First-principles data

Crystal & Symmetry & Case & Theory & Remark & Result & experiment \\
\hline
Be3Y2As4 & P-6m2, No. 187 & - & rSCAN & - & ΔE_f -0.69 eV atom⁻¹ & - \\
InGaS2 & R3m & sheet, 1 layer & revPBE+D3(BJ) & - & harmonic average of the effective mass of holes over crystal directions 3.397 m_0 & - \\
Y4HfZrO10 & Amm2 & - & DFT-PBE & - & lattice constant a 10.91 Å; b-axis length 4.117 Å; lattice parameter c 11.23 Å & - \\
VPt3Se8 & P-3m1 & sheet, 2 layers & PW91 & - & computed band gap E_g 0.00 eV & - \\
GaAlN2 & Pm, No. 6 & neutral V_Ga defect (site 4 of 4), 32-atom supercell, referenced to the pure elements & MACE-MPA-0+D3(BJ) (machine-learned potential) & - & defect formation enthalpy ΔH_f 6.91 eV & - \\
Ge6Si5C & P3m1, No. 156 & - & GFN1-xTB (tight binding) & - & near-Fermi-level density of states (DOS, window half-width ≈ 0.4 eV) 0.159 states/eV per atom & - \\
NbMo3S8 & Pmm2, No. 25 & P_S defect (site 3 of 4), 3.12% P substitution & r2SCAN+D3(BJ) & doubtful & near-Fermi-level density of states (DOS, window half-width ≈ 0.4 eV) 0.275 states/eV per atom & - \\
Ge3Si3N8 & Imm2, No. 44 & neutral V_Si defect (4-fold site), 28-atom supercell, referenced to the pure elements & MACE-MPA-0 (machine-learned potential) & - & defect formation enthalpy ΔH_f 7.98 eV & - \\
CoFe & C2/m, No. 12 & (100)-oriented surface, 12.7 Å thick film & MACE-MPA-0 (machine-learned potential) & - & surface energy σ 2.61 J m⁻² & - \\
Sr2TeS & P4/mmm, No. 123 & - & DFT (r2SCAN) & - & volume per atom 33.0 Å³ per atom & - \\
D0a TaNi3 & - & - & SevenNet-0 (machine-learned potential) & - & ΔE_f -0.38 eV atom⁻¹ & - \\
GeC & P63/mmc, No. 194 & 2D sheet, 1L nanosheet & rev-vdW-DF2 & - & average nearest-neighbor distance 1.861 Å; out-of-plane distance between the outermost atoms 0.000 Å; lattice constant a 3.224 Å & - \\
GeSc2Te4 & I-4m2 & Al substituting for Ge, 1 in 5 & DFT (r2SCAN) & - & substitutional energy -0.24 eV & - \\
rutile SnO2 & - & (101)-oriented surface, 10.8 Å thick film & revPBE+D3(BJ) & - & valence band maximum below the vacuum level 7.10 eV & SnO2 (P42/mnm): ionisation energy 7.9 eV (valence band maximum relative to vacuum) \\
Ga4SeS3 & Cm, No. 8 & 2D sheet, 1L nanosheet & r2SCAN+D3(BJ) & - & effective mass of electrons 0.24 m_0 & - \\
TiAg & P4/nmm, No. 129 & (100)-oriented surface, 5.7 Å thick film & optB86b-vdW & doubtful: it includes the strain energy of another functional's geometry & surface energy σ 1.88 J m⁻² & - \\